With AMSET (on r2SCAN's bands), we obtain for NaBa3Sc2InAs2O5 [I-4m2] (light: sun, lifetime: 1, gap: HSE06, bands: semilocal) an electron mobility in the cell of 51.0 cm²/Vs and a hole mobility in the cell of 12.9 cm²/Vs.